First-principles data

According to r²SCAN, cubic Pd3YbB in No. 221 has an Yb 5d PDOS per atom integrated over occupied states of 1.6, an occupied Yb 5d band center relative to the Fermi level of -3.75 eV, an Yb 4f PDOS per atom integrated over occupied states of 13.6, an occupied Yb 4f band center relative to the Fermi level of -0.74 eV, a Pd 4d PDOS per atom integrated over occupied states of 9.2 and an occupied Pd 4d band center relative to the Fermi level of -3.66 eV.